Calculated properties

Q: What does optB88-vdW//r2SCAN+rVV10 give for the reaction [C2H3O2]* + Ru(cymene)(chd) → [C2H3O2]Ru(cymene)* + chd (Ru(cymene)(chd) = (1,3-cyclohexadiene)(p-cymene)ruthenium) at a full inhibitor layer of acetic acid (bound by AcOH + NH2* → C2H3O2* + NH3; 4.3 per nm²), less one molecule per cell, on amorphous Si3N4 with 4.3 NH2 and 4.3 NH per nm² (1.16 nm² cell) (remark: not checked against measurements; from a constrained structure, not a true saddle; its edge-sharing tetrahedra may be unusually reactive; one patch of a glass that a learned potential made; the slab has a lower form; the true top may be higher)?
A: The transition-state energy relative to the separated reactants is 1.80 eV and the activation barrier from the adsorbed state is 3.13 eV.

Task: estimate the r2SCAN result for an O atom (bonded to 2 Ga and 1 Zn; 3.01 Å from the defect) at an O vacancy (charge 0; the missing O was bonded to 2 Ga and 1 Zn; nearest metals Ga at 1.6 Å, Ga at 1.6 Å, Zn at 2.0 Å, Zn at 3.8 Å and In at 3.8 Å) in amorphous InGaZnO<sub>4</sub> (remark: such values missed their lab check; a learned potential made the glass).
Answer: ¹⁷O quadrupolar coupling constant C_Q 4.08 MHz and quadrupole asymmetry parameter η 0.76

Q: What does PBEsol give for the band of the O-H stretch of hydrogen-bonded OH bonded to Si (the lower in wavenumber of 2 such; one mode per cell) at the reacting site after the step Hf-O-H* + SiCl4 → Hf-O-SiCl3* + HCl (earlier: HfCl4 binds at O-H and loses Cl as HCl, then H2O replaces the grafted group's Cl with OH, releasing HCl (three times)) on SiO<sub>2</sub>(101) (α-cristobalite, 4.9 single silanols/nm²) (1.6 nm² cell) (remark: not checked against measurements; a dipole slope is far from the other methods'; the product may have lower forms)?
A: The IR intensity per cell with the field normal to the surface is 94 km/mol.

Task: estimate the PBE0-D3(BJ) result for the gas-phase reaction Ti(NEtMe)4 + H2S → Ti(NEtMe)3(SH) + HNEtMe.
Answer: absolute value of the TS imaginary frequency 782 cm^-1, transition-state S-H bond length (bond being broken) 1.589 Å, transition-state Ti-N bond length (bond being broken) 2.041 Å, N-H distance of the forming bond at the TS 1.366 Å and Ti-S distance of the forming bond at the TS 3.882 Å

Q: What does RPBE//rev-vdW-DF2 give for TaH2Cp adsorbed on Si-terminated TaSi2(10-12) (remark: the same calculation in rev-vdW-DF2 missed its lab check; the surface itself rearranges)?
A: The formation energy referenced to solid Ta and gas-phase CH<sub>4</sub> and H<sub>2</sub> is 4.54 eV.

Task: estimate the ωB97X-D3(BJ) result for gaseous CF2I⁺ (singlet, cation of: difluoroiodomethyl radical).
Answer: centre-to-ligand C–F distance 1.257 Å, carbon–iodine distance 1.990 Å, θ(F–C–F) 114 ° and θ(F–C–I) 123 °

Task: estimate the RPBE ΔSCF on r2SCAN+rVV10 geometries result for a surface Si atom (bonded to 3 Co and Si, and to N of the adsorbate; 0.1 Å above the adsorbate-free surface's top heavy atom; one of 2 alike) beside intact adsorbed ZrCp(NMe2)3 on CoSi<sub>2</sub>(111) without adsorbates, its outer trilayer consisting of one Co plane between two Si planes (coverage 0.91 per nm²) (remark: its lab check passed, but had no case like this).
Answer: Si 2p3/2 core-level binding energy relative to E<sub>F</sub> (calibrated against one experimental peak) 99.48 eV and Si 2p3/2 core-level shift with respect to the substrate line -0.02 eV

Task: estimate the CCSD(T)//ωB97X-D3(BJ) (ωB97X-V for some structures) result for the gas-phase silylation reaction NiCl<sub>2</sub> + Si<sub>2</sub>H<sub>6</sub> → Ni(SiH<sub>3</sub>)Cl + SiH<sub>3</sub>Cl (remark: not checked against measurements; the saddle lies below the separated products; a large T1 diagnostic; its basis overbinds saddles with such heavy atoms, so the barrier is probably too low).
Answer: TS enthalpy relative to isolated reactants (triplet surface, T = 298 K) 44.9 kJ mol⁻¹